We ran RPBE ΔSCF on r²SCAN+rVV10 geometries on a C atom (in C7H9Ru; bonded to 3 C and Ru) of the adsorbed product of the step Ru(EtCp)2 → Ru(EtCp)* + EtCp* on Ru(0001), with a quarter layer of O in hcp hollows (2×2) (coverage 0.99 per nm²) (remark: its lab check passed, but had no case like this; the product may have lower forms) and found that its core-level C 1s binding energy (from the Fermi level, calibrated to one measured line) is 284.87 eV.
We ran r²SCAN ΔSCF on an O atom (neighbours Zn at 1.91 Å (which has 3 O), Zn at 1.96 Å (4 O), Zn at 1.98 Å (4 O), Zn at 2.02 Å (4 O); 2.9 Å from the defect) at an O vacancy (charge +2; the missing O was bonded to 1 In, 1 Ga and 1 Zn; nearest metals In at 2.2 Å, Zn at 2.3 Å, Ga at 2.8 Å, Zn at 3.1 Å and Zn at 3.4 Å) in amorphous 1:1:4 indium-gallium-zinc oxide (remark: not checked against measurements; a learned potential made the glass; without the cell's charged background, about 0.2 eV higher per unit of positive charge) and found that its core-level O 1s binding-energy shift (relative to its element's mean in the defect-free film) is 0.89 eV.
When the gas-phase insertion NbH3Cp2 + SiH2 → NbH2(SiH3)Cp2 is calculated with ωB97M-V//ωB97X-D3(BJ) (remark: this method missed its lab check on activation energies), the activation enthalpy at 298 K (from separated reactants, singlet path) is -92.1 kJ/mol.
We ran dielectric-dependent range-separated hybrid r²SCAN on Cu on Mo's site in free-standing monolayer 2H-MoSe2 (remark: a charge is only barely stable) and found that its most stable charge with Fermi level in mid gap is 0.00 e, its highest stable charge is 1 e and its lowest stable charge is -2 e.
When thermal ALD of TiSi2 on Si-terminated C54-TiSi2(111) from Ti(CH3)2Cp2, then SiH2I2 (doses: 10 Pa for 2 s then 100 Pa for 10 s, with 5 s purges) is calculated with a mean-field microkinetic model on rev-vdW-DF2 (worse than guessing on published processes) (remark: this model missed its lab check; the model has no sink for the precursor's carbon, so any that stays limits growth; saturation is unsure, as dense layers rebuild the surface; no growth of TiSi2, with solid C favoured; that may be false, as this functional puts deposition too far uphill; not yet steady), the net Si growth per cycle (400 °C) is 0.00 atoms/nm² and the net Ti growth per cycle (400 °C) is 0.00 atoms/nm².
We ran HSE06 on r²SCAN geometries on a Ga atom (bonded to 4 O; 2.46 Å from the defect) at interstitial H (charge +1; as a hydroxyl; nearest metals Zn at 2.3 Å, Zn at 2.4 Å, Ga at 2.5 Å, Zn at 2.5 Å and Zn at 2.6 Å) in amorphous ternary oxide containing gallium and zinc in a mole ratio of 1 to 2 (remark: such values missed their lab check; a learned potential made the glass) and found that its quadrupole coupling C_Q of ⁷¹Ga is -11.6 MHz.
When the band of the Si-O stretch of OH bonded to Si (mixed with the motion of the slab's own bonds; bend of OH bonded to Si; the higher in wavenumber of 2 such; one mode per cell) at the reacting site after the step O-H* + HfCl4 → O-HfCl3* + HCl on (101)-oriented alpha-cristobalite SiO₂ with 4.9 Q3 Si-OH surface sites per nm² (supercell cross-section 1.6 nm²) is calculated with PBEsol (remark: such values missed their lab check in r2SCAN+rVV10; the product may have lower forms), the harmonic wavenumber is 953 cm-1.
We ran r²SCAN ΔSCF on carbon substituting for silicon next to carbon substituting for silicon in beta-Si₃N₄ (charge -2, atom: C with 3 N at 1.45 to 1.50 Å and 1 C at 1.54 Å, part of the defect) (remark: such values missed their lab check) and found that its core-level C 1s binding-energy shift (relative to C on Si's site at charge 0) is -2.69 eV, its initial-state part of the C 1s shift (relative to C on Si's site at charge 0) is -2.73 eV and its final-state (screening) part of the C 1s shift (relative to C on Si's site at charge 0) is 0.04 eV.
We ran scalar-relativistic PBE0 on a neutral Tc atom interacting with a neutral Sb atom in vacuum (lowest state found, head-on (180° c.m. scattering), c.m. energies) (remark: not checked against measurements) and found that its distance of closest approach (at 1 eV) is 1.981 Å, its distance of closest approach (at 3 eV) is 1.895 Å, its distance of closest approach (at 10 eV) is 1.724 Å, its distance of closest approach (at 30 eV) is 1.506 Å, its distance of closest approach (at 100 eV) is 1.220 Å and its distance of closest approach (at 300 eV) is 0.956 Å.
We ran r2SCAN on an O atom (bonded to 2 In, 1 Ga and 1 Zn; 3.70 Å from the defect) at interstitial H (charge +1; as a hydroxyl; nearest metals Zn at 2.3 Å, Zn at 2.5 Å, In at 2.7 Å, Ga at 2.9 Å and Ga at 3.0 Å) in amorphous 2:2:1 indium-gallium-zinc oxide (remark: such values missed their lab check; a learned potential made the glass; includes a lasting rearrangement of the glass) and found that its quadrupole coupling C_Q of ¹⁷O is -1.53 MHz and its field-gradient asymmetry η is 0.89.
When randomly placed B atoms on N sites in Ta2N in P-3m1 (3.0 per 100 lattice sites, or 9% of the N sites) is calculated with LDA on PBEsol geometries, the density of states at the Fermi level is 0.37 states/(eV atom).
We ran HSE06 on yttrium substituting for aluminum in sapphire (Al₂O₃) (atoms exchanged with reservoirs of the pure elements) (remark: a hybrid suits this metal reservoir poorly; not checked against measurements) and found that its formation energy with Fermi level in mid gap is 1.01 eV, its most stable charge with Fermi level in mid gap is 0.00 e, its formation energy with Fermi level at valence band top (charge +1) is 0.65 eV and its formation energy with Fermi level at valence band top (charge 0) is 1.01 eV.
When Re on In's site in zinc-blende InP in F-43m is calculated with HSE06, the emission width at 300 K (electron capture at charge +1) is 0.20 eV.
When the AlHCl₂* → AlHCl* + Cl* step on the Al-terminated γ-TiAl(110) slab is calculated with rev-vdW-DF2 (remark: this method puts whole depositions too far uphill), the reaction energy (each species adsorbed separately) is 0.30 eV.
When bare monoclinic WO3(001) is calculated with HSE06 ΔSCF on r²SCAN+rVV10 geometries (remark: its lab check passed, but had no case like this; its calibration, in a metal, may not carry over), the core-level W 4f7/2 binding energy (interior line, about 8 Å deep, from the vacuum level, calibrated to one measured line) is 42.34 eV.
We ran r2SCAN on interstitial Al in amorphous Si₄O₅N₂ (charge state q = +2, lowest-energy site per supercell, averaged over supercells) (remark: this method missed its lab check; a learned potential made the glass; charge or spin leaves the guest in some cells) and found that its distance from Al to its nearest atom is 1.83 Å.
When a free-standing (-101) film of 8 cation layers cut from monoclinic (P21/c) ZrO2 (bare) is calculated with r²SCAN+rVV10 (remark: not checked against measurements), the spacing between cation layers 1 and 2 (counted from the surface, mean of both faces) is 1.738 Å, the spacing between cation layers 2 and 3 (counted from the surface, mean of both faces) is 1.867 Å, the spacing between cation layers 3 and 4 (counted from the surface, mean of both faces) is 2.006 Å and the spacing between cation layers 4 and 5 (counted from the surface, mean of both faces) is 1.911 Å.
We ran ωB97M-V//ωB97X-D3(BJ) on gaseous BMe(NH2) (name: amido(methyl)boron) and found that its B 2p share of the orbital emptied by vertical ionization is 53 %, its B 2s share of the orbital emptied by vertical ionization is 19 %, its H 1s share of the orbital emptied by vertical ionization is 13 %, its share of the orbital emptied by vertical ionization that lies outside the free atoms' occupied shells is 8 % and its root-mean-square radius of the orbital emptied by vertical ionization is 1.5 Å.
We ran r²SCAN+rVV10 on one Co atom on free-standing pristine monolayer 1H-WSe2, at 2% biaxial tension (at its deepest site) and found that its distance from the sheet's mid-plane is 0.65 Å, its Bader charge of Co is 0.09 e, its Hirshfeld moment of Co is 0.91 μB, its net spin moment is 1 μB, its shortest Co-W distance is 2.32 Å and its shortest Co-Se distance is 2.33 Å.
We ran r²SCAN-D4//ωB97X-D3(BJ) on e + SnFCl₃ → Cl + SnFCl₂+ + 2e (dissociative ionization, gas phase) (remark: not checked against measurements) and found that its thermochemical threshold energy at 0 K is 12.63 eV.
We ran rev-vdW-DF2//r²SCAN+rVV10 on the reaction SiHCl3(g) → SiCl3* + H* (dissociative adsorption) at two neighbouring rebonded atoms at a step's foot (bare Si and bare Si) on clean Si(001)-(2×1) surface with rebonded SB step edges (periodic surface cell, 4.73 nm²) (remark: not checked against measurements; the steps were kept buckled, though a level form with spins is lower in some methods) and found that its adsorption energy before reaction (negative if bound) is -0.47 eV.
We ran r2SCAN on an In atom (bonded to 5 O and 1 H; to 5 O without the defect; 1.99 Å from the defect) at an O vacancy holding one H (charge +1; as H on metal; the missing O was bonded to 2 In and 1 Ga; nearest metals Ga at 1.8 Å, In at 2.0 Å, In at 2.4 Å, Zn at 3.2 Å and Zn at 3.3 Å) in amorphous phase of InGaZnO₄ (3 K/ps quench) (remark: not checked against measurements; a learned potential made the glass; without the cell's charged background, about 0.2 eV higher per unit of positive charge; with the core hole its sign may differ) and found that its initial-state In 1s binding-energy shift (relative to its element's mean in the defect-free film) is 0.93 eV and its initial-state In 1s binding-energy shift (relative to the same atom without the defect) is 0.63 eV.
We ran r2SCAN on rhenium substituting for silicon in 4H-SiC (at the h site of Si, total magnetic moment 1 μ_B for q = 0 and 0 μ_B for q = -1) (remark: such values missed their lab check) and found that its emission width at 0 K (hole capture at charge -1) is 0.30 eV.
When an In atom (bonded to 5 O; 3.57 Å from the defect) at interstitial H (charge -1; as a hydroxyl; nearest metals In at 2.4 Å, In at 2.5 Å, In at 2.9 Å, Ga at 2.9 Å and Ga at 3.3 Å) in amorphous 3:1:1 indium-gallium-zinc oxide is calculated with HSE06 on r²SCAN geometries (remark: such values missed their lab check, which had only other elements; a learned potential made the glass; metals trap two of the electrons, and in HSE06 such forms are almost never as stable as charge +1), the quadrupole coupling C_Q of ¹¹⁵In is 159 MHz.
We ran PBE0-D3(BJ)//ωB97X-D3(BJ) on the reactant complex of the gas-phase reaction HfCpCl3 + Si(OCH3)(OSiH3)3 → Hf(OSi(OSiH3)3)Cl3 + cyclo[CH(CH3)CHCHCHCH] (singlet; second reactant: a molecular model of a methoxy group; surface modeled: silica) (remark: not checked against measurements) and found that its enthalpy at 298 K relative to the separated reactants is -57.9 kJ/mol.
We ran r²SCAN+rVV10 on a short-circuited CoAl/KNbO₃/CoAl (001) heterostructure with Co-terminated CoAl and with KNbO₃ in the tetragonal P4mm phase (17 cation planes thick, ending in KO, CsCl-type CoAl strained to fit the film, abrupt single-domain model, at the interface that the polarization points away from) (remark: not checked against measurements) and found that its distance from the film's outermost cations to the electrode's first plane is 2.27 Å, its buckling of the electrode's first plane is 0.27 Å, its Bader charge of the nearer half of the electrode is 2.07 e/nm², its mean Bader charge of the film's outermost O is -1.15 e and its greatest height of the film's O beyond its outermost cations is 0.34 Å.
When gaseous GeBr (name: bromogermylidyne radical) is calculated with ωB97M-V//ωB97X-D3(BJ), the change in the cation's energy on relaxing from the neutral's geometry is -0.13 eV and the change in the anion's energy on relaxing from the neutral's geometry is -0.17 eV.
When an O atom (neighbours Ga at 1.87 Å (which has 4 O), Zn at 2.01 Å (4 O), Ga at 2.15 Å (5 O), In at 2.22 Å (5 O)) in amorphous 1:1:2 indium-gallium-zinc oxide (no defects, quench #3, broadening = 1 eV, energy calibrated to expt. ZnO peak) is calculated with r²SCAN with a full core hole (remark: such values missed their lab check; a learned potential made the glass), the onset of the O K-edge absorption (where the cross-section reaches 0.25 Mb) is 532.39 eV, the centroid of the O K-edge absorption (over 528 to 548 eV) is 538.64 eV, the peak energy of the O K-edge absorption (1st of 3 peaks) is 534.3 eV, the peak energy of the O K-edge absorption (2nd of 3 peaks) is 536.2 eV and the peak energy of the O K-edge absorption (3rd of 3 peaks) is 538.1 eV.
We ran RPBE + dilute-defect thermodynamics on antisite silicon on the ruthenium sublattice in Ru₂Si in Pnma (Ru 4c site with nearest-neighbor Si at 2.45 Å) (remark: not checked against measurements) and found that its effective formation energy at low temperature (stoichiometric crystal) is 0.98 eV.
We ran rev-vdW-DF2 on the reaction NH* → H* + N* on Al/Co-terminated CoAl(110) (remark: this method missed its lab check) and found that its activation barrier from the adsorbed reactant is 1.39 eV.
We ran rev-vdW-DF2//r²SCAN+rVV10 on tricarbonyl(trimethylenemethane)ruthenium adsorbed on a full inhibitor layer of acetic acid (bound by AcOH → C2H3O* + O* + ½ H2; 3.9 per nm²), less one molecule per cell, on bare Mo(110) (1.54 nm² cell) (remark: not checked against measurements; it binds more strongly between the inhibitors) and found that its molecular adsorption energy (negative if bound) is -0.40 eV.
We ran r²SCAN+rVV10 on a GaN(101̄0) slab with 4.1 HCl per nm² adsorbed on its originally bare surface (0.99 nm^2 surface supercell) (remark: from a provisional projection) and found that its mean Cl-Ga ICOHP (added Cl bonded to 1 Ga) is -6.89 eV and its mean Cl-Ga bond order ICOBI (added Cl bonded to 1 Ga) is 0.86.